Computed values

With r2SCAN+rVV10, we obtain for Cr2O4Zn in I4_1/amd, #141 a largest spin moment on one atom of 2.403 μB.